Simulation summary

elemental silicon (Si), S(Si) defect, charge +1, 1 unpaired electron by r2SCAN + T-matrix (remark: not checked against measurements; leaves out scattering by the defect's spin or reorientation) -> lowest resonant phonon-scattering frequency, sharp or broad, from the scattering phase shifts 2.5 THz
IGZO (ZnInGaO₄) (space group R3m), Gd(In) defect, ordered model, neutral by PBEsol (partly with r2SCAN force constants) + T-matrix (remark: not checked against measurements; the real, disordered material conducts heat much less well) -> lowest resonant phonon-scattering frequency, sharp or broad, from the scattering phase shifts 2.2 THz
aluminium nitride (AlN), Cd(Al) defect, charge -1 by PBEsol (partly with r2SCAN force constants) + T-matrix (remark: not checked against measurements; the defect's scattering is probably a little low; a charged defect's resonance can depend on the cell's size; from a small supercell, whose images affect the defect strongly) -> lowest resonant phonon-scattering frequency, sharp or broad, from the scattering phase shifts 3.3 THz
β-trisilicon tetranitride, P(Si) defect, charge -3, P relaxed off the site, like an interstitial beside a vacancy by r2SCAN + T-matrix (remark: not checked against measurements; the defect's scattering is probably a little low; a charged defect's resonance can depend on the cell's size; this method makes the pure crystal's conductivity far too high) -> lowest resonant phonon-scattering frequency, sharp or broad, from the scattering phase shifts 4.8 THz
4H-carborundum, Ga(C) defect, 4H polytype, hexagonal (h) C site, charge -1 by r2SCAN + T-matrix (remark: not checked against measurements; the defect's scattering is probably a little low; a charged defect's resonance can depend on the cell's size) -> lowest resonant phonon-scattering frequency, sharp or broad, from the scattering phase shifts 5.2 THz
carbon (C) (space group Fd3̄m), Tiᵢ defect, neutral by HSE06 (partly with r2SCAN force constants) + T-matrix (remark: not checked against measurements; from a small supercell, whose images affect the defect strongly) -> lowest resonant phonon-scattering frequency, sharp or broad, from the scattering phase shifts 10 THz
beta-gallia, oxygen vacancies, threefold (two octahedral Ga neighbors) O site, charge +2 by r2SCAN + T-matrix (remark: not checked against measurements; the defect's scattering is probably a little low; a charged defect's resonance can depend on the cell's size; a lower structure may have been missed; this charge state may not be the stable one) -> lowest resonant phonon-scattering frequency, sharp or broad, from the scattering phase shifts 2.0 THz
aluminium arsenide (AlAs), Cr(Al) defect, charge -1, 4 unpaired electrons by r2SCAN + T-matrix (remark: not checked against measurements; the defect's scattering is probably a little low; a charged defect's resonance can depend on the cell's size; leaves out scattering by the defect's spin or reorientation) -> lowest resonant phonon-scattering frequency, sharp or broad, from the scattering phase shifts 1.5 THz
wurtzite BeO (space group P63mc), Si on Be's site, neutral by PBEsol (partly with r2SCAN force constants) + T-matrix (remark: not checked against measurements; rough, as a distortion around the defect is nearly unstable) -> lowest resonant phonon-scattering frequency, sharp or broad, from the scattering phase shifts 2.7 THz
rutile stannic oxide, Al(Sn) defect, neutral, 1 unpaired electron by r2SCAN + T-matrix (remark: not checked against measurements; leaves out scattering by the defect's spin or reorientation; sensitive to a small gap between the defect's levels) -> lowest resonant phonon-scattering frequency, sharp or broad, from the scattering phase shifts 2.8 THz
zinc(II) oxide (ZnO), H(O) defect, charge +1 by r2SCAN + T-matrix (remark: not checked against measurements; the defect's scattering is probably a little low; a charged defect's resonance can depend on the cell's size; rough, as an atom is too loosely held to be harmonic) -> lowest resonant phonon-scattering frequency, sharp or broad, from the scattering phase shifts 1.0 THz
zinc-blende boron monophosphide (space group F4̄3m), Asᵢ defect, charge -1 by HSE06 (partly with r2SCAN force constants) + T-matrix (remark: not checked against measurements; from a small supercell, whose images affect the defect strongly) -> lowest resonant phonon-scattering frequency, sharp or broad, from the scattering phase shifts 4.1 THz
germanium (Ge), Ru(Ge) defect, neutral by HSE06 (partly with r2SCAN force constants) + T-matrix (remark: not checked against measurements; from a small supercell, whose images affect the defect strongly) -> lowest resonant phonon-scattering frequency, sharp or broad, from the scattering phase shifts 2.4 THz
alpha-aluminium oxide, Ce(Al) defect, charge +1 by r2SCAN + T-matrix (remark: not checked against measurements; the defect's scattering is probably a little low; a charged defect's resonance can depend on the cell's size) -> lowest resonant phonon-scattering frequency, sharp or broad, from the scattering phase shifts 3.0 THz
cubic BAs (space group F-43m), interstitial Si, neutral by r2SCAN + T-matrix (remark: not checked against measurements; its structure depends on the supercell's size) -> lowest resonant phonon-scattering frequency, sharp or broad, from the scattering phase shifts 2.4 THz
monoclinic zirconium oxide (space group P2₁/c), Zn(Zr) defect, charge -2 by HSE06 (partly with r2SCAN force constants) + T-matrix (remark: not checked against measurements; the defect's scattering is probably a little low; a charged defect's resonance can depend on the cell's size; the host's anharmonic force constants fit less well than usual) -> lowest resonant phonon-scattering frequency, sharp or broad, from the scattering phase shifts 2.7 THz
magnesia (MgO), Asᵢ defect, charge +3 by r2SCAN + T-matrix (remark: not checked against measurements; the defect's scattering is probably a little low; a charged defect's resonance can depend on the cell's size) -> lowest resonant phonon-scattering frequency, sharp or broad, from the scattering phase shifts 4.3 THz
zinc-blende AlP (space group F-43m), As on Al's site, neutral by r2SCAN + T-matrix (remark: not checked against measurements) -> lowest resonant phonon-scattering frequency, sharp or broad, from the scattering phase shifts 2.6 THz
zinc-blende GeSi (space group F4̄3m), Y(Si) defect, ordered model, charge +1, Y relaxed off the site by HSE06 (partly with r2SCAN force constants) + T-matrix (remark: not checked against measurements; rough, as its electronic state depends on the k-points; the real, disordered material conducts heat much less well) -> lowest resonant phonon-scattering frequency, sharp or broad, from the scattering phase shifts 1.3 THz
gallium(III) nitride (GaN), Oᵢ defect, neutral by PBEsol (partly with r2SCAN force constants) + T-matrix (remark: not checked against measurements; rough, as an atom is too loosely held to be harmonic) -> lowest resonant phonon-scattering frequency, sharp or broad, from the scattering phase shifts 2.8 THz
c-boron nitride, Clᵢ defect, charge +1 by PBEsol (partly with r2SCAN force constants) + T-matrix (remark: not checked against measurements; the defect's scattering is probably a little low; a charged defect's resonance can depend on the cell's size; from a small supercell, whose images affect the defect strongly; rough, as an atom is too loosely held to be harmonic; rough, as its distortion may be an artifact of one k-point) -> lowest resonant phonon-scattering frequency, sharp or broad, from the scattering phase shifts 1.9 THz
zinc(II) selenide (ZnSe), selenium vacancies, charge +2 by r2SCAN + T-matrix (remark: not checked against measurements; the defect's scattering is probably a little low; a charged defect's resonance can depend on the cell's size; a lower structure may have been missed; this charge state may not be the stable one) -> lowest resonant phonon-scattering frequency, sharp or broad, from the scattering phase shifts 2.9 THz
ZnTe (space group F-43m), O on Te's site, neutral, O relaxed off the site by PBEsol (partly with r2SCAN force constants) + T-matrix (remark: not checked against measurements) -> lowest resonant phonon-scattering frequency, sharp or broad, from the scattering phase shifts 2.4 THz
indium(III) nitride (InN), nitrogen vacancies, charge +3 by r2SCAN + T-matrix (remark: not checked against measurements; the defect's scattering is probably a little low; a charged defect's resonance can depend on the cell's size; a lower structure may have been missed; this charge state may not be the stable one) -> lowest resonant phonon-scattering frequency, sharp or broad, from the scattering phase shifts 1.8 THz
zinc-blende GaAs (space group F-43m), Sb on Ga's site, charge +1, 1 unpaired electron by HSE06 (partly with r2SCAN force constants) + T-matrix (remark: not checked against measurements; the defect's scattering is probably a little low; a charged defect's resonance can depend on the cell's size; leaves out scattering by the defect's spin or reorientation; from a small supercell, whose images affect the defect strongly) -> lowest resonant phonon-scattering frequency, sharp or broad, from the scattering phase shifts 1.5 THz